{"compound": "sphalerite-type cadmium(II) telluride", "system": "complex formed by a H interstitial and the Te vacancy, charge +1, C2v symmetry", "method": "PBEsol at r2SCAN's lattice", "mean distance from H to 2 Cd neighbours (for the defect's H, 64-site cell, one k-point) [Å]": 1.947}